GGA-PBE run on LaCrIr (P21) finished: heat of formation = -0.16 eV/atom
revTPSS run on PbSb2Si (R3m, no. 160) (remark: doubtful: it includes the strain energy of another functional's geometry) finished: heat of formation = 0.37 eV/atom
r²SCAN run on Se8TaW (P422, no. 89) finished: heat of formation = -0.37 eV/atom
GGA-PBE run on TaMo2Co8Ni (Pmm2) finished: heat of formation = -0.10 eV/atom
PBE+D3(BJ) run on AlAs4Ga2In (R3m, no. 160) (remark: doubtful: it includes the strain energy of another functional's geometry) finished: heat of formation = -0.27 eV/atom
LDA run on Cd6Se5Te (P3m1, no. 156) finished: heat of formation = -0.41 eV/atom
GGA-PBEsol run on ordered Sn0.5Ge2.5N4 (R-3m, no. 166) (remark: doubtful: it includes the strain energy of another functional's geometry) finished: heat of formation = -0.13 eV/atom
PET-OMat-S (machine-learned potential) run on CPbSiSn (R3m, no. 160) (remark: doubtful: it includes the strain energy of another functional's geometry) finished: heat of formation = 0.48 eV/atom
r²SCAN+rVV10 run on AlSbSeTe2 (R3m, no. 160) (remark: doubtful: it includes the strain energy of another functional's geometry) finished: heat of formation = -0.37 eV/atom
LDA run on strontium magnesium tungstate (I4/m, no. 87) (remark: doubtful: it includes the strain energy of another functional's geometry) finished: heat of formation = -3.14 eV/atom
WC run on β-mercury sulfide (F-43m, no. 216) (remark: doubtful: it includes the strain energy of another functional's geometry) finished: heat of formation = -0.21 eV/atom [experiment: formation enthalpy = -53.6 kJ/mol (black, cubic)]
SCAN run on HfZr3Si4Se4 (I4mm) (remark: doubtful: it includes the strain energy of another functional's geometry) finished: heat of formation = -1.14 eV/atom
r²SCAN run on AsB6P5 (Cm, no. 8) finished: heat of formation = -0.42 eV/atom
r²SCAN run on InGa2AsSb2 (I-4m2) (remark: doubtful: it includes the strain energy of another functional's geometry) finished: heat of formation = -0.25 eV/atom
LDA run on ordered In0.4Ga0.6P (R3m, no. 160) (remark: doubtful: it includes the strain energy of another functional's geometry) finished: heat of formation = -0.29 eV/atom
MACE-MPA-0 (machine-learned potential) run on tin nitride (P31c, no. 159) finished: heat of formation = 0.24 eV/atom
PET-OMat-S (machine-learned potential) run on Cd4S2SeTe (Pm) (remark: doubtful: it includes the strain energy of another functional's geometry) finished: heat of formation = -0.39 eV/atom
GGA-PBEsol run on Ba2TiSnO6 (Fm-3m) finished: heat of formation = -2.78 eV/atom
optB86b-vdW run on MoS8TaW2 (Pmm2, no. 25) finished: heat of formation = -1.06 eV/atom
PET-OMat-S (machine-learned potential) run on MoS6TaW, isolated sheet finished: heat of formation = -0.93 eV/atom
GGA-PBEsol run on TaWO5 (Amm2) finished: heat of formation = -2.47 eV/atom
GGA-PBEsol run on Al2AsGa2P3 (Pm, no. 6) finished: heat of formation = -0.45 eV/atom
PET-MAD-S 1.6 (machine-learned potential) run on MoN2Nb (P-6m2, no. 187) finished: heat of formation = -0.76 eV/atom
GGA-PBE run on Co3Lu2Si5 (Ibam, no. 72) finished: heat of formation = -0.75 eV/atom
r²SCAN run on NbO4Ti (I-4m2, no. 119) (remark: doubtful: it includes the strain energy of another functional's geometry) finished: heat of formation = -2.96 eV/atom
GGA-PBE run on B2 RuZr (Pm-3m) finished: heat of formation = -0.65 eV/atom [experiment: formation enthalpy = -150 kJ/mol (calorimetry)]
PET-MAD-S 1.6 (machine-learned potential) run on N4Si2Zr (Pm, no. 6) finished: heat of formation = -1.20 eV/atom
PET-OMat-S (machine-learned potential) run on FeNi4Pd2Pt (Pmm2, no. 25) finished: heat of formation = -0.05 eV/atom
GGA-PBE run on CuFe2Ni (P3m1, no. 156) finished: heat of formation = 0.08 eV/atom
r²SCAN run on Co2RuTa (P4/mmm, no. 123) finished: heat of formation = -0.10 eV/atom
PET-OMat-S (machine-learned potential) run on N8Sc7Y (P4/mmm, no. 123) finished: heat of formation = -1.92 eV/atom
PET-OMat-S (machine-learned potential) run on AlAsPSb (R3m, no. 160) finished: heat of formation = -0.08 eV/atom